orthorhombic Ag3In (space group #59); r²SCAN; average DOS within approximately ±0.2 eV of the Fermi level 0.298 states/eV per atom
ZrCoBC, (100) film, about 10 Å thick (on the ordered crystal's own axes), with Mn for the outermost Co; r²SCAN; average DOS within approximately ±0.2 eV of the Fermi level 0.422 states/eV per atom; spin polarisation in the vicinity of the Fermi level -28.89 %; maximum local spin moment 3.492 Bohr magnetons